Computed values

Within ωB97X-D3(BJ), gaseous Si2H5Cl⁻ (doublet, anion of: chlorodisilane) is found to have a shortest Si–H bond length of 1.498 angstrom, a length of the longest Si–H bond of 1.520 angstrom, a d(Si–Si) of 2.381 angstrom and an internuclear distance of the Si–Cl bond of 2.360 angstrom.